Computed values

At the LDA on r²SCAN+rVV10 geometries level, a free-standing (101) film of 6 cation layers cut from tetragonal (P42/nmc) Hf0.5Zr0.5O2 (indexed on a 3.6 × 3.6 × 5.2 Å cell, Hf and Zr in alternate planes, bare, doped with 1 Ge for Hf per 45 Å² cell, dopants in the outermost cation layer) (remark: the same calculation in r2SCAN+rVV10 missed its lab check) shows a segregation energy from the film's middle (negative if favorable) of 0.037 eV per Ge.